r2SCAN+rVV10 run on NeSn2O2 (I4/mmm) finished: heat of formation = -1.09 eV per atom
r2SCAN meta-GGA run on CuPdF4 (C2/m) finished: heat of formation = -1.61 eV per atom
r2SCAN+rVV10 run on Eu(OH)3 (P21/m) finished: heat of formation = -1.86 eV per atom [experiment: Eu(OH)3 (P63/m): formation enthalpy -1332 kJ/mol (298 K)]
r2SCAN+rVV10 run on BaIn₃S₅Cl (P1) finished: heat of formation = -1.19 eV per atom
r2SCAN meta-GGA run on Li₂BaPbO₄ (C2/m) finished: heat of formation = -1.83 eV per atom
r2SCAN meta-GGA run on CsPbO(CO₃) (Cm) finished: heat of formation = -1.50 eV per atom
r2SCAN+U run on Ce₂UO₆ (Immm) finished: heat of formation = -3.76 eV per atom
r2SCAN meta-GGA run on EuRh₅H₂ (Cmmm) finished: heat of formation = -0.20 eV per atom
r2SCAN+rVV10 run on Li₂PdI₄ (I4/m) finished: heat of formation = -0.82 eV per atom
PBE+U run on orthorhombic YMnO₃ (Pnma) finished: heat of formation = -2.94 eV per atom
r2SCAN meta-GGA run on forsterite (Mg2SiO4) (Pnma) finished: heat of formation = -3.08 eV per atom [experiment: formation enthalpy -508.2 kcal/mol (olivine, 298 K)]
r2SCAN+U run on AgMo3O6(PO4)2 (P21/m) finished: heat of formation = -2.01 eV per atom
HSEsol run on Ca₂AsI (R3̄m) finished: heat of formation = -1.58 eV per atom
r2SCAN+rVV10 run on Na₂TeI₆ (P3̄1m) finished: heat of formation = -0.72 eV per atom
r2SCAN meta-GGA run on BaCaPb (P6₃/mmc) finished: heat of formation = -0.69 eV per atom
DFT (PBE) run on Ba3In2O5I2 (I4/mmm) finished: heat of formation = -2.00 eV per atom